DFT results

Calculations on Au substituting for Ir (Au_Ir) in hexagonal Hf₅Ir₃ in P6₃/mcm (16.7% Au substitution) with hybrid DFT (HSE06) yield an electronic density of states near the Fermi level (within about 0.4 eV) of 0.642 states/eV per atom.
With DFT (r2SCAN), we obtain for an ultrathin sheet of orthorhombic WReSe₄ in Pmmn (1L) a workfunction of 4.38 eV.
Calculations on monoclinic HgZn₄S₃Te₂ in Cm with hybrid DFT (HSE06) yield a ΔHf of -0.68 eV/atom.
With vdW-DF2, we obtain for a (112̄0)-oriented hexagonal Nb₄GeC₂Sb surface in P6̄m2 (thickness t = 4.9 Å) an electronic density of states near the Fermi level (within about 0.2 eV) of 0.560 states/eV per atom.